rev-vdW-DF2 on r²SCAN+rVV10 geometries predicts that the reaction Zn-O + HCl → Zn-Cl + H-O of one molecule with one Zn-O bond in amorphous InGaZnO4 (mean over 3 typical bonds) (remark: the same calculation in r2SCAN+rVV10 missed its lab check on reaction energies; a learned potential made the glass; the search is unsure in glasses with a metal; many such bonds gave no path; at some sites the attacked bond doesn't fully break; at some sites it includes a lasting rearrangement of the glass) has a reaction energy (from the free gas and the empty glass, negative if favourable) of 0.96 eV.